| Crystal | Space group | Case | Functional | Result |
|---|---|---|---|---|
| Ta2W3CN4 | P-6m2 | O_N defect (next to 6 W), 25% O doping | DFT-r2SCAN | density of states within about 0.4 eV of the Fermi level 0.307 states/eV per atom |
| SnGeSi4O12 | C2 | - | DFT-PBE | hole mass (harmonic mean over directions) 2.992 m_e; energy of mixing from GeSi2O6 and SnSi2O6 in the C2 structure 3.957 meV/atom |
| Pb3Se2Te | I4/mmm | (110) surface, 6.2 Å film | DFT-PBEsol | mean distance to the nearest neighbour 2.884 Å; distance between the film's outermost nuclei 3.438 Å; shortest distance between two atoms 2.806 Å |
| ordered In0.5Sc0.5N | Cm | Ge_N defect (site 2 of 6), sublattice concentration 1/18 | r2SCAN+D3(BJ)-ATM | net spin moment of the cell 1 μB; largest spin moment on one atom 0.182 μB |